DFT results

| formula | symmetry | case | functional | remark | result |
|---|---|---|---|---|---|
| Ca3BaSe4 | P4/mmm, tetragonal | - | AM05 | - | lowest optical-branch frequency at the BZ center (negative for an imaginary mode) 45.94 1/cm |
| Na4Ca4AsP3 | P-43m | - | GGA-PBEsol | - | average electronic part of the relative permittivity 6.194; zero-frequency electronic refractive index (directional average) 2.489; birefringence (ne − no) 0.000 |
| AlCaF6 | Fm-3m, cubic | uniaxial strain ε = +0.75% along [111] | GGA-PBEsol | - | lowest optical-branch frequency at the BZ center (negative for an imaginary mode) 46.85 1/cm |
| GaNiPtZr | P-6m2, hexagonal | - | r²SCAN | - | volume per atom 15.9 Å³/atom |
| AlBN2 | Pm, monoclinic | at p = 5 GPa | HSE03 | - | theoretical Eg^dir 4.366 eV |
| Rh3Cu | P4/mmm, tetragonal | - | PET-OMat-S (machine-learned potential) | without LO-TO splitting | highest Γ-point phonon frequency 242 1/cm |
| Al2Pt2LaSc | P-3m1, trigonal | at p = 12 GPa | HISS | - | theoretical band gap 0.00 eV |
| GaSr2O3H | I4mm, tetragonal | - | GGA-PBEsol | - | ΔEf -2.10 eV atom⁻¹ |